DFT results

compound & system & functional & remark & change in the vacuum-to-vacuum electrostatic potential difference, Δ(φ$_{above}$ − φ$_{below}$) [V] & change in the ZrS$_{2}$ valence band edge measured from the polar layer's valence band edge [eV] & variation of the conduction band offset (CBO), taken as ZrS$_{2}$ minus the polar layer [eV] & change in the interlayer electrostatic potential offset (mean over ZrS$_{2}$ atoms minus mean over polar-layer atoms) [V] \\
\hline
ZrS$_{2}$(1L)/Al$_{2}$Se$_{3}$(1L) stack (polar Al$_{2}$Se$_{3}$, α-In$_{2}$Se$_{3}$ prototype) & (1×1) on (1×1), polar sheet strained to be commensurate, on flipping its out-of-plane polarisation from away to towards ZrS$_{2}$ & optB86b-vdW & not checked against measurements; rough, as the gap is nearly or fully closed & 2.758 & -0.960 & -1.022 & 0.989 \\